Within GLLB-SC, BaPb2Te3 [P-3m1] (+0.5% biaxial strain in the (0001) plane) is found to have an electron effective mass m* of 0.22 m₀.